Simulation summary

| Formula | Space group | Method | Result |
|---|---|---|---|
| YPt5Sb | P4/mmm | PBEsol + spin-orbit coupling | ħω_p 2.3 eV; root-mean-square Fermi velocity 0.56 ×10⁶ m/s; spin-summed density of states at the Fermi energy 0.11 per eV per atom; electron-phonon interaction constant λel-ph 0.09; electron–phonon transport coupling constant λtr 0.10; median phonon energy weighted by α_tr²F(ω)/ω 10 meV |
| BaAl4Se7 | Pc | r2SCAN+rVV10 and r2SCAN | wavenumber of the most intense infrared band 305 cm⁻¹; infrared intensity IIR of the strongest IR-active phonon 530 km/mol; total IR intensity 3562 km/mol; highest LO frequency of the IR-active modes 440 cm⁻¹ |